First-principles data

## orthorhombic Ca2LaCu2Zn2Si4 in Immm, #71
r2SCAN results
L* value: 71
a*: 2
b* (CIELAB color): -9
CIELAB chroma C*: 9

## tetragonal Ir4InB4 in P4_2/n, #86
r2SCAN results
remark: metallic, and in good metals electrons carry most of the heat
ratio of bulk to shear moduli (K/G): 3.63
vl: 4.92 km s⁻¹
transverse sound velocity: 2.21 km s⁻¹
average sound speed v_avg: 2.49 km s⁻¹
Debye temperature: 316 K
theoretical minimum κL: 0.94 W/(m·K)